{"compound": "glassy B19.4Si17.2O63.4", "method": "r²SCAN with HSE06's shift", "remark": "a learned potential made the glass", "calculated E_Tauc [eV]": 8.15, "RI at 633 nm": 1.456}
{"compound": "amorphous Si0.39Sr0.36Al0.15Sc0.1O1.515", "method": "r2SCAN", "remark": "a learned potential made the glass", "energy of formation (E_form) [eV per atom]": -3.202}
{"compound": "amorphous In43Sn32Al25 oxide", "method": "r2SCAN", "remark": "a learned potential made the glass", "low-frequency dielectric constant": 14.8}
{"compound": "amorphous B0.67Mg0.33O1.335", "method": "r2SCAN", "remark": "a learned potential made the glass", "low-frequency dielectric constant": 6.25}
{"compound": "amorphous SiLaOxNy (Si:La = 83:17, O:N = 53:47)", "method": "r²SCAN+rVV10", "remark": "a learned potential made the glass", "mass density [g cm⁻³]": 3.535, "E [GPa]": 129, "⟨CN_cation⟩": 4.42, "mean bond length ⟨d⟩ [Å]": 1.904, "formation energy relative to the pure elements [eV per atom]": -2.16}
{"compound": "amorphous Hf0.61Al0.39O1.805", "method": "r2SCAN", "remark": "a learned potential made the glass", "low-frequency dielectric constant": 15.4}
{"compound": "amorphous Al66Nb27Hf7 oxide", "method": "r2SCAN", "remark": "a learned potential made the glass", "low-frequency dielectric constant": 14.3}
{"compound": "amorphous In0.7Mg0.17Si0.13O1.48", "method": "r²SCAN with HSE06's shift", "remark": "a learned potential made the glass", "RI at 633 nm": 1.989}